Simulation summary

At the LAK on r2SCAN geometries level, InAlP2 in space group P-4m2 doped to 6.8×10²⁰ cm⁻³ with O on the P sublattice (3.12% of sites) (ordered alloy, neutral dopants in a periodic supercell, undoped r2SCAN lattice parameters, without SOC) (remark: not checked against measurements; other states lie between the host-like edges) shows a calculated change in Eg with doping (host-like valence edge to host-like conduction edge) of 0.129 eV. According to TASK on r2SCAN geometries, BP (F-43m) with Si on 1.56% of the P sites (6.7×10²⁰ cm⁻³) (periodic array of neutral dopants, at the undoped r2SCAN lattice, no spin-orbit coupling) (remark: the same calculation in HSE06 missed its lab check) has a calculated change in Eg with doping (host-like valence edge to host-like conduction edge) of -0.070 eV. At the r2SCAN level, α-Ga2O3 (R-3c) containing 2.6×10²¹ cm⁻³ substitutional Ce on Ga sites (6.25% site fraction) (periodic charge-neutral doping, pristine r2SCAN lattice constants, SOC not included) (remark: the same calculation in HSE06 missed its lab check; dopant states pin the Fermi level, so the carrier count is an estimate) shows a calculated change in Eg with doping (host-like valence edge to host-like conduction edge) of 0.314 eV. According to TASK on r2SCAN geometries, Br-doped InGaZnO4 (R3m, 2.78% of O sites substituted, 1.4×10²¹ cm⁻³) (separate Ga and Zn layers, neutral dopants (periodic supercell), site neighbored by 1 Ga and 3 Zn, pristine r2SCAN lattice, site symmetry Cs, spin-orbit coupling excluded) (remark: the same calculation in HSE06 missed its lab check) has a calculated change in Eg with doping (host-like valence edge to host-like conduction edge) of 0.105 eV.